Calculated properties

the gas-phase dissociation AsCl2(OiPr) → AsCl2 + OiPr by r2SCAN-D4//ωB97X-D3(BJ) (remark: not checked against measurements) -> bond dissociation energy at 0 K 3.07 eV
amorphous multicomponent oxide with In, Ga and Zn cations in a mole ratio of 1:4:1, Ga atom (bonded to 4 O at 1.78 to 1.90 Å), quenched sample no. 4, free of defects by DFT (r2SCAN) (remark: such values missed their lab check; a learned potential made the glass; the sign means little, as η is near 1) -> quadrupole interaction constant C_Q of the ⁷¹Ga nucleus -22.6 MHz, quadrupole asymmetry parameter η 0.94
zinc-blende gallium(III) antimonide (space group #216), gallium-site sodium, q = -2, Na relaxed into a vacancy–Na_i-like complex, phonon–electron scattering omitted, n_def = 1 × 10^20 cm^-3 by PBEsol (partly with r2SCAN force constants) + T-matrix and Boltzmann transport (remark: the same calculation in r2SCAN missed its lab check on dopants that give free carriers; from a small supercell, whose images affect the defect strongly; the host's gap nearly or wholly closes in this functional) -> lattice thermal conductivity at room temperature with defect scattering from the mass difference only 27.0 W/(m K)
fluorinated monoclinic HfO₂(001) surface with 7.6 bridging F atoms per nm², Si atom (bonded to 3 H and Si; 2.1 Å above the adsorbate-free surface's top heavy atom) of intact adsorbed Si2H6, coverage 0.95 × 10¹⁴ cm⁻² by r2SCAN ΔSCF on r2SCAN+rVV10 geometries (remark: not checked against measurements; one of several forms of this termination; the surface is metastable, as it has a lower form) -> Si 2p3/2 CLS vs. the Si site with 3 H and one Si as bonded neighbors in gas-phase Si₂H₆ -0.30 eV, initial-state Si 2p3/2 binding energy shift with respect to Si bound to 3 H and another Si in gaseous Si₂H₆ 0.90 eV, core-hole screening contribution to the Si 2p3/2 binding energy shift with respect to Si bound to 3 H and another Si in gaseous Si₂H₆ -1.20 eV
ZnO(101̄0) (wurtzite, clean surface), F atom (in F5W; bonded to W, and to Zn of the surface) of the adsorbed product of the step WF6 → WF5* + F*, coverage 0.75 × 10¹⁴ cm⁻² by r2SCAN on r2SCAN+rVV10 geometries (remark: the product may have lower forms) -> net Bader charge of the fluorine atom in the ground state -0.69 e
single Zn atom adsorbed at a close-packed step of Nb(110) by DFT (PBEsol) (remark: the same calculation in r2SCAN+rVV10 missed its lab check on barriers) -> upper-terrace surface diffusion activation energy, hop mechanism 0.150 eV, migration barrier along the step bottom, by hopping 0.263 eV, E_hop for descent over the step (from the upper edge) 0.434 eV, ESB for a descending hop (descent transition state relative to terrace transition state) 0.320 eV, energy barrier for an adatom at the upper step edge to descend by exchange with a step-edge atom 0.765 eV, Ehrlich–Schwoebel barrier for exchange (step-descent saddle energy minus terrace saddle energy) 0.652 eV
quartz (silicon(IV) oxide) (space group #154), silicon-site zirconium complexed with oxygen-site sulfur, charge +3, spin 1/2, about C1 symmetry, nucleus: Si with 3 O at 1.59 Å and 1 S at 2.34 Å, 2.34 Å from the atom with the most spin by PBEsol on HSE06 geometries -> integrated spin magnetization in the atom's Voronoi volume 0.002 electrons
surface reaction SiH₃SiH₂SiH₂* → SiH₃SiH₂* + SiH₂* on tetragonal MoSi₂(110) (Mo/Si termination) by rev-vdW-DF2 (remark: not checked against measurements; a bond is so stretched that an adsorbate may be little more than its pieces; an adsorbate has partly split) -> Δ_rE for separately adsorbed species -0.18 eV
InAl3As4 (space group P-43m), Sr on In's site, an ordered alloy by DFT (r2SCAN) (remark: this charge state isn't settled) -> shortest Sr–As separation, defect charge +1 2.89 Å, Sr off-site displacement, q = +1 0.48 Å
gaseous NH3, name: ammonia by G0W0@ωB97X-D3(BJ)//ωB97X-D3(BJ) (remark: not checked against measurements) -> binding energy of the occupied level numbered 3 from the HOMO, degenerate sets counted once 27.7 eV
Mo((CH3)3CN)2Cl2 adsorbed on Mo(110) precovered with 5.7 CH3 per nm², surface cell area 1.75 nm² by RPBE//rev-vdW-DF2 (remark: the same calculation in rev-vdW-DF2 missed its lab check on clean surfaces; a ligand has nearly left the adsorbed molecule) -> adsorption energy ΔE_ads (exothermic negative) 1.44 eV
SiHCl₃* → SiCl₃* + H* on O-precovered, Si-terminated tetragonal WSi₂(112) (12.9 O/nm²), surface cell area 1.24 nm² by harmonic transition-state theory on RPBE//rev-vdW-DF2 (remark: the surface itself rearranges; may include a further rebuilding of the surface; the reactant is unbound in this method, so this means little) -> decadic logarithm of the forward rate coefficient in s⁻¹ at 200 °C -3.2, decadic logarithm of the forward rate coefficient in s⁻¹ at 300 °C -0.4, decadic logarithm of the forward rate coefficient in s⁻¹ at 400 °C 1.5
quartz-type germanium(IV) oxide, hydrogen interstitial complexed with germanium-site aluminum, charge 0, C1 symmetry, local vibrational mode: the 3rd highest of 6, in a phonon gap by DFT (r2SCAN) -> modal KE fraction (nearby Ge, lower value of 2) 0.02, angle of the mode eigenvector to the crystallographic c axis at the defect's hydrogen atom 49 °
monoclinic zirconium(IV) oxide, zirconium-site tantalum complexed with oxygen-site chlorine, charge +1, spin 1/2, on the O site with 3 Zr at a mean 2.09 Å, about C1 symmetry, nucleus: Zr with 7 O at 2.04 to 2.25 Å, 3.34 Å from the atom with the most spin by DD-PBE0 on HSE06 geometries (remark: hardly checked against measurements for such a metal; the isotropic part is numerically unsure by about 3 MHz; the isotropic part lacks core polarization) -> isotropic hyperfine parameter a for zirconium-91 -12.8 MHz
WO3 (space group P21/c), Pd on W's site by r2SCAN with HSE06 band edges -> zero-phonon energy for electron capture at a centre of charge +1 1.74 eV, reorganisation energy λ for electron capture by a centre of charge +1 1.01 eV, mean phonon energy ħω for electron capture at q = +1 90 meV, classical barrier for nonradiative electron capture in the +1 charge state 0.13 eV
a regular C-C bond near the interface of SiO2 on the polar faces of 4H-SiC (model 4), 1.1 Å into the 4H-SiC from interface 1, the Si face, (0001), of 4H-SiC against SiO2, total charge 0, reaction: C-C + HCl → C-Cl + H-C by hybrid DFT (HSE06) (remark: one path at one site in one model; the climb out of an intermediate well exceeds this barrier; more than one step, with one saddle converged; not checked against measurements) -> E_TS − E_FS 0.14 eV
Si-N bond scission by aqueous HF in Si(OH)₃-NHSiH₃ (a model cluster for Si3N4), associative pathway, 4 additional explicit waters, etchant concentration 1 mol/L by B3LYP-D4/C-PCM (remark: this method missed its lab check; ωB97M-V's Si-N barriers are far below those from measured etch rates) -> Gibbs free energy increase at 25 °C between the two points that define the ωB97M-V barrier 54.7 kJ mol⁻¹
Si(001)/SiO₂ system, Si dangling bond (backed by three Si, a model of the Pb1 centre) near the interface, 0.6 Å into the Si from interface 2, total charge 0, reaction: Si-H + H2S → Si-SH + H2 by RPBE (remark: one path at one site in one model; the reactants have a lower arrangement; not checked against measurements) -> forward energy barrier 1.23 eV, energy of reaction (final minus initial state) -0.51 eV
Ru(0001) with a terrace I density of 1.0 per nm², etch step *Ru + *I → RuI(g) (the Ru is an adatom, and takes I from the terrace), 1.01 nm² surface cell by r2SCAN+rVV10 (remark: the open-shell product is less sure) -> zero-point correction to the reaction energy to the separated products -0.04 eV
aqueous reaction Si(OH)₂F-OH + H₂PO₄⁻ (Si–O bond scission), associative pathway, 3 additional explicit waters, etchant concentration 1 mol/L by r2SCAN-D4/SMD//B3LYP-D4 (remark: this method missed its lab check; the change with temperature is unreliable) -> lg(k/s⁻¹) per bond from Eyring theory at 80 °C and c(etchant) = 1 mol/L 8.0, lg(k/s⁻¹) per bond from Eyring theory at 160 °C and c(etchant) = 1 mol/L 7.2
polar orthorhombic (Pca21) Hf0.5Zr0.5O2 with Ga on 3.12% of the cation sites, Sc on 3.12% of the cation sites and compensating vacancies on 1.56% of the O sites, stress-free, one quasi-random Hf15Zr15GaScO63 cell by DFT (PBEsol) -> direction-averaged clamped-strain static permittivity 24.6, ε_aa(0) at fixed strain, a being the long axis 21.5, ε_b at fixed strain (static) 26.0, static k value along the polar c axis at fixed strain 26.1
a free-standing (101) film of 6 cation layers cut from tetragonal (P42/nmc) Hf0.5Zr0.5O2, indexed on a 3.6 × 3.6 × 5.2 Å cell, Hf and Zr in alternate planes, bare, doped with 1 Ce for Hf per 45 Å² cell, dopants in the outermost cation layer by one-shot HSE06 on r2SCAN+rVV10 orbitals and geometries (remark: not checked against measurements; the k-mesh can miss a band edge) -> ionisation energy at the face closer to the dopants 7.50 eV, IP (far surface) 7.89 eV, EA (surface nearest the dopants) 2.93 eV, electron affinity (EA) at the face farther from the dopants 3.32 eV, computed E_g (counting any surface states) 4.57 eV
amorphous multicomponent oxide with In, Ga and Zn cations in a mole ratio of 1:2:1, Ga atom (neighbours O at 1.83, 1.89 and 1.90 Å; H at 1.58 Å; nearest metal Zn at 3.04 Å; 1.58 Å from the defect) at an O vacancy holding one H (charge 0; as H on metal; the missing O was bonded to 2 Ga and 1 Zn; nearest metals Ga at 1.7 Å, Ga at 1.9 Å, Zn at 2.6 Å, Ga at 3.0 Å and Ga at 3.2 Å) by HSE06 on r2SCAN geometries (remark: a learned potential made the glass; it may ionize in a larger cell; this form is never the stable one in HSE06) -> l = 0 component of the spin population in the atom's PAW augmentation sphere 0.030 electrons, on-site p spin magnetisation within the PAW radius 0.029 electrons, on-site d spin population (PAW sphere) 0.003 electrons
β-Si3N4(0001) with 6.0 NH2 and 6.0 NH per nm², reaction N-H* + Si3H8 → N-SiH2(SiH3)* + SiH4 (first ligand exchange), 1.50 nm² cell by r2SCAN+rVV10 (remark: this method missed its lab check on barriers; a higher saddle may lie on the way; the saddle covers only part of the step) -> E(TS) − E(adsorbed reactants) 1.21 eV, ΔE‡ relative to separated reactants 0.74 eV, reverse activation barrier E_a,r with respect to the adsorbed products 1.60 eV, overall energy barrier including desorption (largest rise from any state to a subsequent one) 1.21 eV